DFT results

With r²SCAN+rVV10, we obtain for K4Y3NpSe8 (R-3m) a number of 4p electrons per selenium atom in filled states of 4.9 and a centre of gravity of the occupied Se 4p states with respect to the top of the valence band of -2.66 eV. Calculations on Ba2CaGaTe5 (Cmc21) with r²SCAN+rVV10 yield a number of 5p electrons per barium atom in filled states of 6.0, a centre of gravity of the occupied Ba 5p states with respect to the top of the valence band of -12.94 eV, a number of 4s electrons per gallium atom in filled states of 1.2, a centre of gravity of the occupied Ga 4s states with respect to the top of the valence band of -6.84 eV, a number of 4p electrons per gallium atom in filled states of 2.0 and a number of 5s electrons per tellurium atom in filled states of 1.8.